GaInSSe (space group P6_3mc, no. 186) by SG4 (remark: doubtful: it includes the strain energy of another functional's geometry) → ΔHf -0.5 eV atom⁻¹
Mo2Se3Te (space group P-6m2, no. 187) by SCAN+rVV10 → ΔHf -0.6 eV atom⁻¹
InMn2Rh (space group F-43m, no. 216) by mBEEF (remark: not the ground state) → ΔHf -0.3 eV atom⁻¹
Mo3Ti (space group P4/mmm, no. 123) by hybrid DFT (HSE06) (remark: doubtful: it includes the strain energy of another functional's geometry) → ΔHf -0.1 eV atom⁻¹
AgAsCO (space group P2_1/m, no. 11) by DFT (r2SCAN) (remark: doubtful: it includes the strain energy of another functional's geometry) → ΔHf -0.1 eV atom⁻¹
CuTlGeS4 (space group I-4) by DFT (LDA) → ΔHf -0.4 eV atom⁻¹
GaMgO4Sc (space group Imma, no. 74) by DFT-PBEsol → ΔHf -2.8 eV atom⁻¹
GaI5Na4 (space group C2/m, no. 12) by PET-MAD-S 1.6 (machine-learned potential) → ΔHf -1.4 eV atom⁻¹
Al3Pt4W (space group P4/mmm, no. 123) by DFT (r2SCAN) → ΔHf -0.8 eV atom⁻¹
TaWN (space group P4/nmm) by hybrid DFT (HSE06) → ΔHf -0.8 eV atom⁻¹
H6LaRh (space group R-3m, no. 166) by SG4 → ΔHf -0.5 eV atom⁻¹
BaCa3S4 (space group Cmmm, no. 65) by PET-OMAD-S+D3(BJ) (machine-learned potential) → ΔHf -2.3 eV atom⁻¹